Q: What does LAK on r²SCAN geometries give for a Zn atom (bonded to 3 O and 1 H; to 4 O without the defect; 1.77 Å from the defect) at an O vacancy holding two H (charge +2; as one H on metal and a hydroxyl; the missing O was bonded to 2 In, 1 Ga and 1 Zn; nearest metals Ga at 1.7 Å, Zn at 2.0 Å, In at 2.6 Å, In at 2.9 Å and Ga at 3.1 Å) in amorphous InGaZnO4 of low density (5.53 g/cm³) (remark: such values missed their lab check; a learned potential made the glass)?
A: The zinc-67 quadrupolar coupling C_Q is -24.7 MHz.

Task: estimate the LAK on r²SCAN geometries result for a Zn atom (bonded to 4 O; 2.26 Å from the defect) at an O vacancy holding one H (charge +1; as H on metal; the missing O was bonded to 1 In and 4 Zn; nearest metals Zn at 1.8 Å, Zn at 2.2 Å, In at 2.2 Å, Zn at 2.6 Å and Zn at 2.7 Å) in amorphous ternary oxide containing indium and zinc in a mole ratio of 1 to 5 (remark: such values missed their lab check; a learned potential made the glass; the sign means little, as η is near 1).
Answer: zinc-67 quadrupolar coupling C_Q 9.2 MHz

Q: What does LAK on r²SCAN geometries give for a Zn atom (bonded to 4 O; 2.84 Å from the defect) at an O vacancy holding two H (charge +2; as one H on metal and a hydroxyl; the missing O was bonded to 3 In and 1 Zn; nearest metals Zn at 2.1 Å, In at 2.1 Å, In at 2.2 Å, In at 2.7 Å and Zn at 2.8 Å) in amorphous ternary oxide containing indium and zinc in a mole ratio of 1 to 3 (remark: such values missed their lab check; a learned potential made the glass; the sign means little, as η is near 1)?
A: The zinc-67 quadrupolar coupling C_Q is 16.7 MHz.

Task: estimate the DFT-r2SCAN result for a Zn atom (neighbours O at 1.91, 1.96, 2.04 and 2.06 Å; nearest metal In at 3.02 Å; 2.45 Å from the defect) at interstitial H (charge +1; as a hydroxyl; nearest metals Zn at 2.4 Å, Zn at 2.5 Å, In at 2.6 Å, In at 2.7 Å and In at 2.9 Å) in amorphous ternary oxide containing indium and zinc in a mole ratio of 2 to 1 (remark: such values missed their lab check; a learned potential made the glass; the sign means little, as η is near 1).
Answer: zinc-67 quadrupolar coupling C_Q -16.2 MHz and quadrupolar asymmetry parameter η_Q 0.98

Task: estimate the LAK on r²SCAN geometries result for a Zn atom (bonded to 4 O at 1.92 to 2.00 Å) in amorphous ternary oxide containing indium and zinc in a mole ratio of 5 to 1 (defect-free, melt-quenched sample 2) (remark: such values missed their lab check; a learned potential made the glass).
Answer: zinc-67 quadrupolar coupling C_Q -21.1 MHz

Task: estimate the LAK on r²SCAN geometries result for a Zn atom (bonded to 4 O; 3.13 Å from the defect) at an O vacancy (charge +2; the missing O was bonded to 3 In and 1 Zn; nearest metals In at 2.4 Å, In at 2.5 Å, Zn at 2.7 Å, In at 2.9 Å and Zn at 3.1 Å) in In-Ga-Zn oxide (amorphous, 5:1:6 metal atomic ratio) (remark: such values missed their lab check; a learned potential made the glass).
Answer: zinc-67 quadrupolar coupling C_Q 16.2 MHz

Q: What does DFT-r2SCAN give for a Zn atom (with a share of the trapped electrons; neighbours O at 1.93, 2.01 and 2.04 Å; nearest metal Zn at 2.47 Å; 2.51 Å from the defect) at interstitial H (charge -1; as a hydroxyl; nearest metals Ga at 2.3 Å, Zn at 2.4 Å, Zn at 2.5 Å, Ga at 2.6 Å and In at 2.8 Å) in In-Ga-Zn oxide (amorphous, 1:1:2 metal atomic ratio) (remark: such values missed their lab check; a learned potential made the glass; metals trap two of the electrons, and in HSE06 such forms are almost never as stable as charge +1; includes a lasting rearrangement of the glass; the sign means little, as η is near 1)?
A: The zinc-67 quadrupolar coupling C_Q is -20.0 MHz and the quadrupolar asymmetry parameter η_Q is 0.96.

Q: What does DFT-r2SCAN give for a Zn atom (bonded to 4 O at 1.89 to 2.07 Å) in In-Ga-Zn oxide (amorphous, 1:3:2 metal atomic ratio) (defect-free, melt-quenched sample 1) (remark: such values missed their lab check; a learned potential made the glass)?
A: The zinc-67 quadrupolar coupling C_Q is 21.9 MHz and the quadrupolar asymmetry parameter η_Q is 0.55.

Q: What does LAK on r²SCAN geometries give for a Zn atom (bonded to 3 O; to 5 O without the defect; 2.23 Å from the defect) at an O vacancy (charge +2; the missing O was bonded to 1 Ga and 3 Zn; nearest metals Zn at 2.2 Å, Ga at 2.5 Å, Zn at 2.6 Å, Zn at 2.7 Å and Zn at 3.4 Å) in In-Ga-Zn oxide (amorphous, 1:3:6 metal atomic ratio) (remark: such values missed their lab check; a learned potential made the glass)?
A: The zinc-67 quadrupolar coupling C_Q is 48.3 MHz.

Q: What does HSE06 on r²SCAN geometries give for a Zn atom (neighbours O at 1.98, 2.01, 2.03 and 2.03 Å; nearest metal Zn at 2.90 Å; 1.84 Å from the defect) at an O vacancy (charge +2; the missing O was bonded to 1 In, 1 Ga and 2 Zn; nearest metals Zn at 1.8 Å, In at 2.1 Å, Zn at 2.5 Å, Ga at 2.7 Å and Zn at 3.1 Å) in amorphous In-Ga-Zn oxide (In:Ga:Zn = 2:1:3) (remark: such values missed their lab check; a learned potential made the glass; includes a lasting rearrangement of the glass)?
A: The zinc-67 quadrupolar coupling C_Q is 17.6 MHz and the quadrupolar asymmetry parameter η_Q is 0.62.